SevenNet-l3i5 (machine-learned potential) predicts that Cl_Se in YAgSSe (space group P2_1) (sublattice concentration 1/8) has a substitution energy of -0.58 eV.
r²SCAN+D3(BJ) gives Zn_In in Ag2In2Se3Te (space group C2) (sublattice concentration 1/8) a substitution energy of 0.66 eV.
HISS gives Fr2MgF4 (space group I4/mmm) an average electron effective mass of 0.40 m₀.
r2SCAN meta-GGA predicts that the Pd2Au3Sn2(100) surface (space group C2/m) (d_slab = 4.6 Å) has a density of electronic states g(E) within roughly 0.2 eV on either side of the Fermi level of 0.511 states/eV per atom.
DFT (PBEsol) gives V_Sr⁰ in Sr2Ir5Ge4 (space group Fmmm) (supercell of 33 atoms) a density of electronic states g(E) within roughly 0.4 eV on either side of the Fermi level of 0.363 states/eV per atom.
MACE-MPA-0 (machine-learned potential) predicts that H_i⁰ in RbLi2InCl6 (space group R-3) (pure-element reservoirs, 30-atom supercell) has a defect formation energy of 1.24 eV.
SevenNet-l3i5 (machine-learned potential) predicts that four-layer hexagonal BaRuO3 has a ΔHf of -1.77 eV per atom.
DFT (PBEsol) predicts that Ti6CSb2 (space group Fm-3m) has a unit cell dimension a of 8.271 Å, a calculated density of 6.370 g cm⁻³, an avg. NN distance rNN of 2.291 Å and a shortest interatomic distance d_min of 2.110 Å.
PBEsol+DMFT predicts that HfVGe (space group P4/nmm) has a maximum PM-phase persistent d-shell moment of 0.148 Bohr magnetons, a largest instantaneous d-shell magnetic moment of 1.851 Bohr magnetons and a m*/m_band of 1.213.
r2SCAN meta-GGA gives V_P⁰ in Ga3N2P (space group I-4m2) (supercell of 30 atoms) an average outward movement of the atoms coordinating the defect site of -0.259 Å and a largest atomic shift in the host crystal of 0.363 Å.
HSE06 hybrid DFT predicts that B_i⁰ in TaNb6C3N4 (space group Cm) (pure-element reservoirs, 42-atom supercell) (remark: doubtful: it includes the strain energy of another functional's geometry) has a defect formation energy of -2.44 eV.
DFT (PBEsol) gives Mo3GaSe3 (space group P63/m) a calculated energy of the lowest unoccupied state relative to the highest occupied state of 0.000 eV.